Al3NiY10 (space group P63/mmc, #194) by r2SCAN meta-GGA => states at the Fermi level 0.71 per eV per atom
Cu9Ta16O48 (space group Fmmm) by r2SCAN+U => states at the Fermi level 0.18 per eV per atom